First-principles data

Ag9Cu3Sn4 [Pm]
functional: LDA
remark: doubtful: the k-mesh, or the interpolation on it, may be too coarse
average DOS within approximately ±0.4 eV of the Fermi level: 0.293 states/eV per atom